Simulation summary

C on Si's site near the interface of nitrided SiO2 on the polar faces of 4H-SiC, C-face 4H-SiC(0001̄) with nitrided SiO₂, site bonded to 4 O in the amorphous SiO₂, 1.9 Å from interface 2; r²SCAN (remark: one site in one model; includes a wider rearrangement of the stack; its rebonding leaves an atom further out short of a bond; involves a charge that breaks a bond of the interface's own; not converged with the cell's size; the same calculation in HSE06 missed its lab check); defect level (0/-1) above E_V of 4H-SiC 1.30 eV; defect level (-1/-2) above E_V of 4H-SiC 1.83 eV